DFT results

When W2Cs6O9 (Fm-3m) is calculated with r²SCAN, the magnetic moment is 0.0 μB/atom.
When Rb2Nb34Sb9Te4I2 (Imm2) is calculated with r2SCAN+rVV10, the magnetic moment is 0.0 μB/atom.
When Ta8Si9As7 (P4mm) is calculated with r²SCAN, the magnetic moment is 0.0 μB/atom.
When Nb2MgO6 (P-31m) is calculated with r²SCAN, the magnetic moment is 0.0 μB/atom.